Calculated properties

formula & symmetry & case & functional & remark & result \\
\hline
a-Ga-Zn-O (cation ratio Ga:Zn = 5:1) & - & O atom (bonded to 2 Ga and 1 Zn; 3.59 Å from the defect) at interstitial H (charge +1; as a hydroxyl; nearest metals Ga at 2.5 Å, Ga at 2.6 Å, Ga at 2.6 Å, Ga at 2.7 Å and Ga at 3.3 Å) & HSE06 on r²SCAN geometries & such values missed their lab check; a learned potential made the glass; includes a lasting rearrangement of the glass & ¹⁷O QCC (C_Q) 5.75 MHz \\
O_i near the Al$_2$O$_3$/GaN(0001) interface & - & 3.8 Å into a-Al$_2$O$_3$, interface 1 = Ga-face (0001) GaN in contact with Al$_2$O$_3$, 2 Al + 1 O bonding in the 0 charge state, 3 Al bonding in the -2 charge state & TASK & one site in one model; the same calculation in HSE06 missed its lab check & thermodynamic charge-state transition energy (0/-2) from the valence band top of GaN 0.34 eV \\
adsorbed Ta monomer at a type-B step (triangular microfacet) on Os(0001) & - & - & r²SCAN+rVV10 & - & energy change on moving from the terrace to the foot of the step -0.891 eV \\
2H-WS2 & P63/mmc & interstitial H, net spin 1 μB at charge 0 and 0 μB at charge -1 & HISS & such values missed their lab check & vertical emission energy for radiative capture of an electron by the defect in charge state 0 0.20 eV; E$_{abs}$ for electron photoemission to the conduction band from q = -1 (vertical) 0.47 eV; vertical photoluminescence energy for hole capture at charge -1 1.18 eV; E$_{opt}$ (vertical), hole photoionization to the valence band from charge 0 1.44 eV \\
the reaction Rh(C2H4)2(acac)(g) + 13/2 H2(g) → Rh(s) + 2 CO(g) + 7 CH4(g) & - & acac: acetylacetonate & optB88-vdW//rev-vdW-DF2 & this method missed its lab check, putting depositions too far uphill & reaction energy (electronic) -4.58 eV; ΔG$_{rxn}$ (200 °C, each gas at 1 bar) -5.44 eV; ΔG$_{rxn}$ (300 °C, each gas at 1 bar) -5.75 eV; ΔG$_{rxn}$ (400 °C, each gas at 1 bar) -6.04 eV \\
CH$_3$CH(CH$_3$)OH adsorbed on Mo(110) already carrying 10.7 O adatoms per square nanometre & - & surface cell area 1.12 nm² & RPBE//rev-vdW-DF2 & the same calculation in rev-vdW-DF2 missed its lab check on clean surfaces; the layer has a lower arrangement that the search missed & adsorption energy (negative values indicate binding) -0.27 eV \\
cubic InP & F$\bar{4}$3m, no. 216 & Si substituting for P at an undissociated screw dislocation, Burgers vector 1/2⟨110⟩, line along ⟨110⟩, core structure: glide set, reconstructed with a double period, one defect per 16.7 Å of line & DFT-r2SCAN & - & nearest-neighbor distance of Si at the dislocation core, charge state +1 2.30 angstrom; q_Löwdin(Si) at the dislocation core, defect charge q = +1 -0.10 e; distance of the lowest-energy site from the dislocation core centre, charge state +1 0.5 angstrom; percentage excess in Voronoi volume, in the pristine core, at its preferred site in charge state +1 -3.9 % \\
Si(100)-(2×1) with every dimer capped by one NH$_2$ and one H, the NH$_2$ groups aligned on one side of the row & - & surface Si atom (bonded to 3 Si, and to Si of the adsorbate; 1.7 Å below the adsorbate-free surface's top heavy atom) beside reacted Si2H6 (split into H5NSi (with NH2 from the slab, with no bond to the surface) and SiH3 (on Si)), adsorbate coverage of 0.85 per nm² & r²SCAN on r²SCAN+rVV10 geometries & other products may be lower & Bader charge on Si in the ground state 0.01 e; Q$_{Bader}$ of Si (final state, incl. core-hole charge) -1.50 e \\
splitting of surface-bound NH$_3$ into surface-bound NH$_2$ and H on the ruthenium (10$\bar{1}$5) surface already carrying 1.8 cyclopentadienyl ligands per square nanometer & - & surface cell area 1.69 nm² & harmonic transition-state theory on RPBE//rev-vdW-DF2 & any barrier to entering the layer is left out & log10 of the reactive sticking probability at 300 °C, assuming no blocking by the layer -7.1 \\
HfZrO$_4$ & Pc, no. 7 & Ta$_{\mathrm{Hf}}$–H$_{\mathrm{i}}$ complex, polar orthorhombic phase, Hf and Zr in alternate (001) planes, charge +1, spin 1/2, about C1 symmetry, nucleus: O with 1 Ta at 2.13 Å, 2 Zr at 2.16 to 2.26 Å, 1 Hf at 2.26 Å and 1 H at 2.43 Å, 2.13 Å from the atom with the most spin & DFT-HSE06 & this charge is never the stable one & isotropic part of the ¹⁷O hyperfine tensor 1.57 MHz; anisotropic ¹⁷O hyperfine coupling constant b (A∥ = a + 2b) -4.04 MHz; ¹⁷O quadrupole coupling constant 0.95 MHz; EFG asymmetry parameter η 0.35; local spin population from Voronoi analysis 0.039 electrons; N$_p$↑ − N$_p$↓ in the atom's PAW sphere 0.008 electrons \\
a-In-Zn-O (cation ratio In:Zn = 1:3) & - & O atom (bonded to 2 In and 2 Zn; 3.27 Å from the defect) at interstitial H (charge -1; as a hydroxyl; nearest metals Zn at 2.3 Å, Zn at 2.4 Å, Zn at 2.5 Å, Zn at 2.5 Å and Zn at 2.5 Å) & DFT-r2SCAN & not checked against measurements; a learned potential made the glass; it may ionize in a larger cell; metals trap two of the electrons, and in HSE06 such forms are almost never as stable as charge +1; without the cell's charged background, about 0.2 eV higher per unit of positive charge; with the core hole its sign may differ & O 1s XPS binding energy shift (initial-state approximation) referenced to the mean of all O sites in the defect-free film 0.16 eV; defect-induced initial-state shift in the O 1s binding energy of the same atom 0.00 eV \\
interstitial B at the coincidence interface of tetragonal WSi2(110) with N-terminated TiN(111) & - & one solute atom per 0.71 nm², matched at 4:9 surface cells, rotated by 0.2°, TiN strained by 1.2% and 0.4% & DFT-PBEsol & not checked against measurements; an idealized interface, with no sites tried inside the TiN & ΔE$_{seg}$ for the preferred segregation site, vs an interstitial site in bulk WSi$_2$ (<0 = bound) -2.62 eV \\
gaseous CoI2 & - & name: cobalt diiodide & binary-encounter-Bethe (BEB) theory on G0W0 levels//ωB97X-D3(BJ) & not checked against measurements & total electron impact ionisation cross-section at 70 eV 13.7 Å²; total electron impact ionisation cross-section at 100 eV 12.8 Å²; total electron impact ionisation cross-section at 200 eV 9.92 Å²; total electron impact ionisation cross-section at 500 eV 5.85 Å²; total electron impact ionisation cross-section at 1000 eV 3.58 Å² \\
cubic InAl$_3$As$_4$ & P$\bar{4}$3m, no. 215 & P$_{\mathrm{Al}}$ defect, alloy with ordered site occupancies & DFT-r2SCAN & - & m$_{loc}$(P), q = -1, PAW-sphere projection 0.20 μB \\
Ge(100)-(2×1) with the dangling bond of every dimer atom saturated by one H & - & C atom (in C4H10AlO; bonded to 3 H and C; one of 2 alike) of the adsorbed product of the step Ge-H* + AlMe2(OiPr) → Ge-AlMe(OiPr)* + CH4, adsorbate coverage of 0.78 per nm² & r²SCAN ΔSCF on r²SCAN+rVV10 geometries & its lab check passed, but had no case like this; the product may have lower forms & C 1s binding energy (referenced to the vacuum level of the adsorbate-free surface, calibrated to one measured line) 289.32 eV \\
V_O in a-InGaZnO$_4$ (cooling rate 3 K/ps) & - & Fermi level at the conduction band minimum (CBM), statistics over 31 possible electron trap sites & DD-PBE0 & a learned potential made the glass; not checked against measurements & percentage of sites with q = +2 as the lowest-energy charge state 23 % \\